Simulation summary

gas-phase reaction Ru(tmm)(CO)2 + Si(OOH)(OSiH3)3 → RuH(OOSi(OSiH3)3)(tmm)(CO)2, second reactant: a molecular model of a hydroperoxide; surface modeled: silica; tmm: trimethylenemethane by transition-state theory with Eckart tunneling on ωB97M-V//ωB97X-D3(BJ) (remark: not checked against measurements; the pair has a much lower bound form, so the molecule may stay on the site instead) -> log10 of the ratio of reaction rate to collision rate at 100 °C in the high-pressure limit -14.7, log10 of the ratio of reaction rate to collision rate at 200 °C in the high-pressure limit -13.3, log10 of the ratio of reaction rate to collision rate at 300 °C in the high-pressure limit -12.3, log10 of the ratio of reaction rate to collision rate at 400 °C in the high-pressure limit -11.6